| compound | symmetry | method | remark | result | expt. |
|---|---|---|---|---|---|
| CeCu3Mn4O12 (cerium copper manganese oxide) | Im-3 | r2SCAN | - | largest atomic moment 2.84 μB; magnetisation 0.61 T; size of the spin polarisation at Fermi level 3 %; lead of parallel spins over the best other order -85 meV per magnetic atom | - |
| CdSc8In22TcS48 | R3 | r2SCAN | the magnetic order is undecided | largest atomic moment 2.00 μB; magnetisation 0.02 T; lead of parallel spins over the best other order 0.0 meV per magnetic atom | - |
| Co4(HPO2Cl)(H2PO2)3Cl4·4H2O | P1 | r²SCAN+U+rVV10 | - | largest atomic moment 2.61 μB; magnetisation 0.00 T; lead of parallel spins over the best other order -4 meV per magnetic atom | - |
| Fe-Co compound Fe2Co | P-3m1 | r2SCAN | - | largest atomic moment 3.02 μB; magnetisation 2.48 T; size of the spin polarisation at Fermi level 2 %; lead of parallel spins over the best other order 157 meV per magnetic atom | Fe2Co (phase not stated): saturation magnetisation 2.43 T (298 K, saturation induction, approximate composition) |